formula, symmetry, system, theory, result
Si₃GeC₄, Cm, Cm order with 38% unlike pairs, MGGAC, calculated band gap 2.86 eV
Pd₂AgGe, P4/mmm, -, DFT (PBEsol), formation energy -0.24 eV/atom
potassium pentaselenide (K₂Se₅), C2/m, -, DFT (PBEsol), formation energy -0.59 eV/atom
SrSnSe₂, Pmc2₁, -, MACE-MPA-0 (machine-learned potential), shear modulus (Hill average) 16.77 GPa; Young's modulus (Hill average) 43.14 GPa; energy relative to the Cm structure -0.820 meV/atom; Poisson's ratio (Hill average) 0.286; longitudinal speed of sound in a polycrystal 3.345 km/s; transverse speed of sound in a polycrystal 1.831 km/s